Calculated properties

With r2SCAN+rVV10, we obtain for the etch step (*Ge)2(*GeH)GeBr + HF(g) → (*Ge)2GeBrF + *GeH2 (HF breaking the Ge-Ge dimer bond) on H-Ge(100) surface (2×1, 1 H on each dimer atom) (simulation cell of 1.28 nm²) (remark: not checked against measurements) an energy change on adsorption of the intact reactant (negative if bound) of -0.37 eV and a relative energy of the product (separated reactants = 0) of -0.39 eV.
Calculations on the etch step (*Si)(*SiH)2Si• + CHF3(g) → (*Si)(*SiH)2SiF + CHF2(g) (the dangling bond taking F from CHF3) on Si(110) with a single hydrogen atom chemisorbed on each first-layer silicon atom (simulation cell of 1.25 nm²) with HSE06-D3(BJ)//r2SCAN+rVV10 with a CCSD(T) cluster correction (remark: not checked against measurements) yield an energy change on adsorption of the intact reactant (negative if bound) of -0.15 eV, a net energy change from isolated reactants to isolated products of -0.30 eV, a relative energy of the adsorbed product state (separated reactants = 0) of -0.41 eV and an E_des of the gaseous product of 0.12 eV.
With RPBE//r2SCAN+rVV10, we obtain for the reaction O-Cr(acac)2* + H2O → O-Cr(OH)(acac)* + Hacac (co-reactant's ligand exchange; following O-H* + Cr(acac)3 → O-Cr(acac)2* + Hacac; the grafted Cr is bonded to one O and one OH of the surface) on α-cristobalite SiO₂(101) surface with a single-silanol density of 4.9 nm⁻² (A = 1.63 nm² per surface cell) (remark: not checked against measurements) an energy of adsorption before reaction, with negative values for bound states of -0.38 eV, an E(separated products) − E(separated reactants) of 1.06 eV, an energy of the separated products relative to the separated reactants, at the best site found of 0.68 eV, an energy change from separated reactants to products still adsorbed on the surface of 0.66 eV and a desorption energy of the volatile product of 0.41 eV.
With HSE06-D3(BJ)//r2SCAN+rVV10, we obtain for the reaction BH3(g) + Cl* → BH2* + HCl(g) (exchange with a surface group; the two bonds swap partners) at a surface Sn atom next to Ge on Cl-covered Ge(001)-2×1 (2.56 nm² cell) (remark: not checked against measurements) an energy of adsorption before reaction, with negative values for bound states of -0.59 eV and an E(separated products) − E(separated reactants) of 0.23 eV.
With r2SCAN+rVV10, we obtain for the reaction NH3 → NH2* + H* (dissociative adsorption) on adsorbate-free Rh(111) (A = 0.99 nm² per surface cell) (remark: not checked against measurements; r2SCAN+rVV10's magnetism here may be an artefact) an energy of adsorption before reaction, with negative values for bound states of -1.24 eV and a product energy referenced to the separated reactants of -1.14 eV.
Calculations on the ligand transfer F* + SiBr4 → Br* + SiFBr3, which hands Br to a top Al atom (originally bonded to 4 F and 2 O) on non-crystalline AlOF (surface area of 1.39 nm² per cell) with ωB97M-V//r2SCAN+rVV10 (remark: not checked against measurements; one site of one small amorphous model; the starting site has a lower form) yield an energy of adsorption before the reaction step (negative if bound) of -0.68 eV, an energy of reaction between the separated reactants and the separated products of -0.24 eV and a reaction energy with products still adsorbed, relative to the separated reactants of -0.13 eV.
With HSE06-D3(BJ)//r2SCAN+rVV10 with a ωB97M-V cluster correction, we obtain for the etch step (*Ge)2(*SiH)Ge• + CF3I(g) → (*Ge)2(*SiH)GeI + CF3(g) (the dangling bond taking I from CF3I) on Si0.5Ge0.5(100)-(2×1), with one H on each dimer atom (1.22 nm² cell) (remark: not checked against measurements; one random arrangement of the alloy) an energy change on adsorption of the intact reactant (negative if bound) of -0.39 eV, a net energy change from isolated reactants to isolated products of -0.37 eV, a relative energy of the adsorbed product state (separated reactants = 0) of -0.48 eV and an E_des of the gaseous product of 0.11 eV.
Calculations on the reaction N-H* + Pt(MeCp)Me3 → N-Pt(MeCp)Me2* + CH4 (first ligand exchange) on β-Si3N4(0001) with 6.0 NH2 and 6.0 NH per nm² (1.50 nm² cell) with HSE06-D3(BJ)//r2SCAN+rVV10 with a ωB97M-V cluster correction (remark: not checked against measurements) yield an energy change on reactant adsorption (adsorbed minus separated) of -0.69 eV, a net energy change from isolated reactants to isolated products of 0.33 eV, a relative energy of the adsorbed product state before desorption (separated reactants = 0) of 0.40 eV and an energy of desorption of the volatile reaction product of -0.07 eV.
With rev-vdW-DF2//r2SCAN+rVV10, we obtain for the reaction PH3(g) → PH2* + H* (dissociative adsorption) at two neighbouring top atoms (bare Si and bare Si) on otherwise H-covered 4H-SiC(0001) (0.98 nm² cell) (remark: not checked against measurements; its electronic state is in doubt) an energy of adsorption before reaction, with negative values for bound states of -1.14 eV and a product energy referenced to the separated reactants of -3.24 eV.
With HSE06-D3(BJ)//r2SCAN+rVV10, we obtain for the reaction Zn(C2H5)2(g) → ZnC2H5* + C2H5* (dissociative adsorption; ZnC2H5 goes to the As atom and C2H5 to the Ga atom) at two bonded surface atoms (bare Ga and bare As) on (111)A-oriented GaAs with a clean 2×2 surface (A = 1.66 nm² per surface cell) (remark: not checked against measurements) an energy of adsorption before reaction, with negative values for bound states of -0.79 eV and a product energy referenced to the separated reactants of -2.19 eV.
With r2SCAN+rVV10, we obtain for the reaction O-H* + SnMe4 → O-SnMe3* + CH4 (first ligand exchange) on hydroxylated rutile SnO₂(110) with 4.7 terminal and 4.7 bridging OH groups per nm² (A = 1.29 nm² per surface cell) (remark: not checked against measurements; sensitive to the slab's thickness) an energy of adsorption before reaction, with negative values for bound states of -0.48 eV, an E(separated products) − E(separated reactants) of -1.11 eV, an energy change from separated reactants to products still adsorbed on the surface of -1.30 eV and a desorption energy of the volatile product of 0.19 eV.
With RPBE//r2SCAN+rVV10, we obtain for the reaction O-AlCl2* + H2O → O-AlCl(OH)* + HCl (co-reactant's ligand exchange; following O-H* + AlCl3 → O-AlCl2* + HCl; the grafted Al is bonded to one O and one OH of the surface) on a-HfO₂ (6.7 OH/nm²) (in-plane supercell area of 1.19 nm²) (remark: not checked against measurements; one patch of a glass that a learned potential made) an energy change on reactant adsorption (adsorbed minus separated) of -0.08 eV, a net energy change from isolated reactants to isolated products of 0.41 eV, an E(separated products) − E(separated reactants) at the best site found of 0.31 eV, a relative energy of the adsorbed product state before desorption (separated reactants = 0) of 0.29 eV and an energy of desorption of the volatile reaction product of 0.12 eV.